Computed values

crystal & system & theory & remark & built-in potential V$_{bi}$ (n-type Schottky barrier at the top electrode minus that at the bottom, at D = 0) [V] \\
\hline
ferroelectric Pca2_1 Hf$_{0.5}$Zr$_{0.5}$O$_2$(001) film sandwiched between Mo(110) electrodes under short-circuit conditions & 8 cation planes thick, ordered alloy, bcc Mo strained to fit the film, abrupt single-domain model, polarization counted from cubic fluorite, with Mg in place of all the outermost cations and 1 O removed for each outermost cation at its top interface & LDA on r2SCAN+rVV10 geometries & not checked against measurements; such voltages were far off in lab checks, mostly with the wrong sign & 0.87 \\
a shorted capacitor of polar (Pca21) Hf0.5Zr0.5O2 (001) between Ti-ended TiN(111) electrodes & 8 cation planes thick, ordered alloy, rock-salt TiN strained to fit the film, abrupt single-domain model, polarization counted from cubic fluorite, with 1/2 N added for each outermost cation at its top interface & PBEsol on r2SCAN+rVV10 geometries & not checked against measurements; a band edge is near the Fermi level in r2SCAN+rVV10, so carriers may spill into the film; electrons in the film probably pin an interface's barrier; such voltages were far off in lab checks, mostly with the wrong sign & 0.17 \\
ferroelectric Pca2_1 Hf$_{0.5}$Zr$_{0.5}$O$_2$(001) film sandwiched between W(110) electrodes under short-circuit conditions & film 8 cation planes thick, ordered alloying, bcc W at the film's in-plane lattice constant, sharp monodomain, cubic fluorite reference for P, Mo monolayer substituting the top electrode's film-side first plane & r2SCAN+rVV10 & not checked against measurements; such voltages were far off in lab checks, mostly with the wrong sign & -0.15 \\